Calculated properties

## In4N2PAs (Cm)
hybrid DFT (HSE06) results
DOS within ~0.4 eV of E_F: 0.075 states/eV per atom

## Ag-Ga compound AgGa7 (Fm-3m), H_i^0 center, 32-atom cell
optPBE-vdW results
remark: doubtful
DOS within ~0.4 eV of E_F: 0.401 states/eV per atom

## cubic perovskite BaFeO3
DFT-PBEsol results
DOS within ~0.4 eV of E_F: 0.252 states/eV per atom
spin polarization around the Fermi energy: -23.16 %
largest local spin magnetic moment μ_spin: 2.778 Bohr magnetons

## Ni3Sb (Pm-3n)
MS-B86bl results
DOS within ~0.4 eV of E_F: 1.134 states/eV per atom

## Ta-Nb-Mo compound Ta6NbMo (Cmmm)
DFT-PBEsol results
DOS within ~0.4 eV of E_F: 1.224 states/eV per atom

## Nb-Ru-Pt compound NbRu2Pt (P4/mmm), Pt_Nb^0 center, 32-atom cell
DFT-PBEsol results
DOS within ~0.4 eV of E_F: 0.865 states/eV per atom

## Sr-Pt-Cu-Ga compound SrPtCuGa2 (P4/nmm)
hybrid DFT (HSE06) results
DOS within ~0.4 eV of E_F: 0.369 states/eV per atom

## ordered Hf0.5Zr0.25Ti0.25N (P3m1), O_N center (next to 6 Hf), 1 in 16
TM results
DOS within ~0.4 eV of E_F: 0.302 states/eV per atom

## Hf3ZrO (Pm-3m), N substituting for O, 25% N
r2SCAN+rVV10 results
DOS within ~0.4 eV of E_F: 0.681 states/eV per atom

## La-Zn-Ga-Sn compound La2Zn4Ga3Sn (P-4m2), B_i^0 center, 30-atom cell
DFT (LDA) results
DOS within ~0.4 eV of E_F: 0.329 states/eV per atom

## scandium titanium nitride Sc3TiN4 (Cmmm)
OFR2 results
DOS within ~0.4 eV of E_F: 0.193 states/eV per atom

## Ti-Nb-Au compound Ti5Nb2Au (I4/mmm), V_Ti^0 center (next to 2 Au, 4 Nb and 2 Ti), 32-atom cell
hybrid DFT (HSE06) results
DOS within ~0.4 eV of E_F: 0.913 states/eV per atom

## A15 Ta3Au, Nb_Ta center, 1 in 24
DFT (r2SCAN) results
remark: doubtful: the average over energy may be far from the value at the Fermi level itself, and can even change the other way
DOS within ~0.4 eV of E_F: 1.070 states/eV per atom

## ordered Rh2ZnSn0.5Si0.5 (P4/mmm), Bi_Sn center, 1 in 4
hybrid DFT (HSE06) results
DOS within ~0.4 eV of E_F: 0.239 states/eV per atom

## Co-Ag-Cu compound Co3Ag2Cu3 (P3m1), Pt_Cu center (site 2 of 3), 16.7% Pt
MS-B86bl results
DOS within ~0.4 eV of E_F: 0.600 states/eV per atom
spin polarization around the Fermi energy: -49.49 %
cell spin magnetic moment: 11.17 Bohr magnetons
largest local spin magnetic moment μ_spin: 1.984 Bohr magnetons

## iron aluminum silicide Fe5Al4Si (P4/mmm), Si_Al^0 center (8-fold site), 40-atom cell
DFT-PBEsol results
remark: doubtful
DOS within ~0.4 eV of E_F: 0.985 states/eV per atom
spin polarization around the Fermi energy: -42.49 %
cell spin magnetic moment: 9.208 Bohr magnetons
largest local spin magnetic moment μ_spin: 0.738 Bohr magnetons